{"compound": "trigonal SrBiAsO6", "space_group": "#149", "method": "HSE", "remark": "doubtful: it includes the strain energy of another functional's geometry", "energy of mixing ΔE_mix (reference states: SrBi2O6 and SrAs2O6, both in space group P-31m) [meV atom⁻¹]": 29.52}